We ran r2SCAN on Cs2SrSnI6 [C2/m] and found that its density is 4.34 g/cm³, its energy above competing phases is 11 meV/atom and its cohesive energy is 2.88 eV/atom. When tetragonal CuCo2O4 [I41/amd] (transition: Néel) is calculated with HSE06 fit to orders, the Curie-Weiss temperature by the fit to orders in HSE06 is -17 K. When Sr3O2 [P4/nmm] is calculated with r2SCAN, the energy of formation is -2.35 eV per atom. We ran r2SCAN on RbIn2 [Pm-3m] and found that its density is 4.08 g/cm³, its energy above competing phases is 42 meV/atom, its cohesive energy is 2.07 eV/atom and its states at Fermi level is 0.39 per eV per atom. When Sn2Se3 [R-3m] is calculated with r2SCAN+rVV10, the volume is 26.1 Å³ per atom. We ran r2SCAN on trigonal Zn3AuInO5 (10-12) [P3m1] (remark: may be polar) and found that its surface energy is 1.19 J/m². When orthorhombic Mg7Si2Sb2 [Cmm2] is calculated with r2SCAN, the volume is 24.7 Å³ per atom. We ran r2SCAN+rVV10 on monoclinic CrRuTe3 [Pm] and found that its density is 7.61 g/cm³, its energy above competing phases is 84 meV/atom, its cohesive energy is 3.93 eV/atom and its states at Fermi level is 0.25 per eV per atom.